Calculated properties

Task: estimate the DFT-HSE06 result for the Ru4GeSi3(110) surface [P4/mmm] (10.4 Å film).
Answer: calculated VBM–CBM gap 0.0 eV

Q: What does DFT-HSE06 give for SrCaZr2O6 [I-42m]?
A: The calculated VBM–CBM gap is 5.4 eV.

Q: What does DFT-HSE06 give for the RbLiHgF6(11-20) surface [P312] (10.8 Å film)?
A: The calculated VBM–CBM gap is 0.8 eV.

Q: What does DFT-HSE06 give for the TiIr3(10-10) surface [P63/mmc] (9.5 Å film)?
A: The calculated VBM–CBM gap is 0.0 eV.

Q: What does DFT-HSE06 give for Hf2PtNiGe2 [Cm]?
A: The calculated VBM–CBM gap is 1.0 eV.

Task: estimate the DFT-HSE06 result for Ti6NO [P-31c].
Answer: calculated VBM–CBM gap 0.0 eV

Task: estimate the HSE12 result for the Ge3SiC4(010) surface [Cm] (9.8 Å film).
Answer: calculated VBM–CBM gap 0.0 eV

Task: estimate the HSE06+D3(BJ) result for a free-standing 2D crystal of IrSnSe4 [C2/m] (4 layers).
Answer: calculated VBM–CBM gap 0.0 eV